formula  symmetry  theory  strongest Raman line [cm-1]  strongest Raman line percent of area  strongest Raman line efficiency [×10⁻⁹ per cm per sr]  total Raman efficiency [×10⁻⁹ per cm per sr]  mean electronic permittivity
Na₆O(SO₄)₂  Fm-3m, #225  r²SCAN  989  53  48  91  2.24